DFT results

We ran r²SCAN on KTh2V3O12 (C2/c, No. 15) (remark: without LO-TO splitting) and found that its highest Γ-point phonon frequency is 945 cm-1.